Computed values

CH3O adsorbed on Al-terminated Ni2Al3(10-11) by optB88-vdW//rev-vdW-DF2 (remark: the same calculation in rev-vdW-DF2 missed its lab check) → formation energy (against CH4(g), H2O(g) and H2(g)) -0.94 eV
P on Si's site near the interface of SiO2 on Si(001) (model 3), 1.5 Å into the amorphous SiO2 from interface 2, at a site bonded to 4 O, Fermi level at the VBM of Si, against black P and Si by HSE06 (remark: one site in one model; includes a wider rearrangement of the stack; not converged with the cell's size; not checked against measurements) → formation energy (charge -1) 5.76 eV
a Si vacancy near the interface of SiO2 on 4H-SiC(1-100), 1.0 Å into the 4H-SiC from interface 1, at a site bonded to 3 C + 1 O, Fermi level at the VBM of 4H-SiC, against Si by r²SCAN (remark: one site in one model; the defect moves or rebonds away from this site; includes a wider rearrangement of the stack; not converged with the cell's size; not checked against measurements) → formation energy (charge +3) 3.98 eV
low-density amorphous InGaZnO4 (5.24 g/cm³) with one O atom replaced by F, O site with Ga–O = 1.87 Å and In–O = 2.11, 2.15 Å before defect formation, E_F = E_CBM, chemical potentials from ½F2 and ½O2 by HSE06 (relaxed in HSE06) (remark: a learned potential made the glass; not checked against measurements; one site in one model; it settled at another place or with other bonds) → formation energy (charge +1) -0.55 eV
H interstitial near the o-HfO2(100)/a-Al2O3 interface, 6.3 Å into the orthorhombic HfO2 from interface 2, bonded to 1 O at charge +1, bonded to 2 Hf at charge -1, Fermi level at the VBM of orthorhombic HfO2, against H2 molecules by r²SCAN (remark: one site in one model; the H stays a proton, with its electrons on the stack's own atoms; not checked against measurements) → formation energy (charge 0) 2.78 eV
SiH2Cl on the Ni-terminated (100) surface of δ-Ni2Si (axes b < a < c) bearing 2.9 PF3 species per nm², slab cell with a surface area of 1.05 nm² by rev-vdW-DF2 (remark: this method missed its lab check on clean surfaces; the layer rearranges into a higher form than its reference, and a lower one may exist) → formation energy (against SiH4(g), HCl(g) and H2(g)) -2.43 eV, change in adsorption energy from the clean surface (positive if weaker) 0.28 eV
nitrogen atom on ruthenium (0001) at a MeCp precoverage of 1.9 per nm², slab cell with a surface area of 1.59 nm² by rev-vdW-DF2 (remark: this method missed its lab check on clean surfaces) → formation energy (against NH3(g) and H2(g)) -0.38 eV
substitutional fluorine impurity (F_O) in amorphous In-Ga-Zn-O of composition In:Ga:Zn = 3:1:1, O site initially coordinated by four In (2.10, 2.18, 2.23, 2.40 Å), Fermi level at the CBM, chemical potentials from ½F2 and ½O2 by r²SCAN (remark: a learned potential made the glass; not checked against measurements; one site in one model; includes a lasting rearrangement of the glass) → formation energy (charge +1) -1.42 eV
CH3NC(CH3)N/NiSi(010) (Ni/Si-terminated, axis convention b < a < c) by RPBE//rev-vdW-DF2 (remark: the same calculation in rev-vdW-DF2 missed its lab check) → formation energy (against CH4(g), NH3(g) and H2(g)) 3.55 eV
O interstitial near the amorphous HfO2/monolayer WSe2 interface, 6.8 Å into the amorphous HfO2 from interface 2, bonded to 2 Hf + 1 O at charge 0, bonded to 3 Hf at charge -2, Fermi level at the VBM of monolayer WSe2, against O2 molecules by HISS (remark: one site in one model; its depth differs with its charge; not checked against measurements) → formation energy (charge -2) 0.48 eV
dmap adsorbed on Al/Cu-terminated θ-CuAl2(101), dmap: 1-dimethylamino-2-propoxide by RPBE//rev-vdW-DF2 (remark: the same calculation in rev-vdW-DF2 missed its lab check) → formation energy (against CH4(g), H2O(g), NH3(g) and H2(g)) 4.86 eV
near-interface O interstitial in HfSiO4/Si(001), 0.8 Å into the Si from interface 2, the lower (001) face of Si against HfSiO4, bonded to 2 Si at charge 0, bonded to 1 Hf + 1 Si at charge -2, Fermi level at the VBM of Si, against O2 molecules by HISS (remark: one site in one model; includes a wider rearrangement of the stack; the defect moves or rebonds away from this site; its depth differs with its charge; not checked against measurements) → formation energy (charge -2) -0.82 eV
Rh(CH3)(CO)2 on the (100) surface of rhodium by r²SCAN+rVV10//rev-vdW-DF2 (remark: the same calculation in rev-vdW-DF2 missed its lab check) → formation energy (against Rh(s), CH4(g), H2O(g) and H2(g)) 2.66 eV
Ti(N(CH3)2)3Cp adsorbed on Si-terminated C54-TiSi2(111) precovered with 4.4 I per nm², 1.82 nm² cell by rev-vdW-DF2 (remark: this method missed its lab check on clean surfaces) → formation energy (against Ti(N(CH3)2)3Cp(g)) -0.58 eV
SiH3 on the (321) surface of molybdenum precovered with 6.3 iodine atoms per nm², slab cell with a surface area of 1.11 nm² by rev-vdW-DF2 (remark: this method missed its lab check on clean surfaces) → formation energy (against SiH4(g) and H2(g)) -1.62 eV, change in adsorption energy from the clean surface (positive if weaker) 0.82 eV
O_i in a-Ga-Zn-O (Ga:Zn = 1:1), mean over 4 sites with 1 Ga + 3 Zn around the defect's anion, Fermi level at the conduction band minimum, against ½O2 by HSE06 (remark: a learned potential made the glass; not checked against measurements, and a related check on crystals missed) → formation energy (charge -2) -1.98 eV
NiH(tmeda)Cl adsorbed on Al-terminated NiAl(100), tmeda: tetramethylethylenediamine by optB88-vdW//rev-vdW-DF2 (remark: the same calculation in rev-vdW-DF2 missed its lab check) → formation energy (against Ni(s), CH4(g), NH3(g), HCl(g) and H2(g)) 0.75 eV
SiH2Cl adsorbed on Co/Si-terminated CoSi(100) precovered with 3.4 CO per nm², 1.17 nm² cell by rev-vdW-DF2 (remark: this method missed its lab check on clean surfaces) → formation energy (against SiH4(g), HCl(g) and H2(g)) -2.34 eV, change in adsorption energy from the clean surface (positive if weaker) -0.06 eV
Al(CH3)2 adsorbed on Cl-precovered (5.6 nm⁻²) Al-terminated RuAl(100), slab cell with a surface area of 1.07 nm² by optB88-vdW//rev-vdW-DF2 (remark: the same calculation in rev-vdW-DF2 missed its lab check on clean surfaces; the search may have missed a lower arrangement of the layer) → formation energy (against Al(s), CH4(g) and H2(g)) -0.39 eV, change in adsorption energy from the clean surface (positive if weaker) -1.08 eV
SiH3 adsorbed on Si-terminated NbSi2(10-12) precovered with 5.2 I per nm², 1.53 nm² cell by RPBE//rev-vdW-DF2 (remark: the same calculation in rev-vdW-DF2 missed its lab check on clean surfaces; the layer rearranges into a higher form than its reference, and a lower one may exist; an adsorbed state may be short-lived) → formation energy (against SiH4(g) and H2(g)) -0.12 eV, change in adsorption energy from the clean surface (positive if weaker) 0.29 eV
W-on-Hf substitutional defect near the amorphous HfO2/amorphous SiO2 heterointerface, 0.3 Å into the amorphous HfO2 from interface 2, at a site bonded to 7 O, Fermi level at the VBM of amorphous HfO2, against bcc W and hcp Hf by HSE06 (remark: one site in one model; a hybrid's energy for a metal is a doubtful reference; not checked against measurements) → formation energy (charge 0) 6.24 eV, formation energy (charge -1) 10.30 eV
SiH2Cl adsorbed on Si-terminated IrSi(011) (axes b < a < c) precovered with 2.5 CH2CHCH2 per nm², slab cell with a surface area of 1.57 nm² by RPBE//rev-vdW-DF2 (remark: the same calculation in rev-vdW-DF2 missed its lab check on clean surfaces) → formation energy (against SiH4(g), HCl(g) and H2(g)) -1.39 eV, change in adsorption energy from the clean surface (positive if weaker) 0.26 eV
Cl_i in a-In-Ga-Zn-O (In:Ga:Zn = 1:2:1), site where it sits as a chloride ion in charge state -1, Cl bonded to two In atoms at 2.56 and 2.68 Å, E_F at the CBM, relative to ½Cl2 by DD-PBE0 (remark: a learned potential made the glass; not checked against measurements; one site in one model) → formation energy (charge -1) -1.77 eV
N(CH3)2 adsorbed on Al/Cu-terminated η2-CuAl(001) (axes b < c < a) by rev-vdW-DF2 (remark: this method missed its lab check) → formation energy (against CH4(g), NH3(g) and H2(g)) 0.72 eV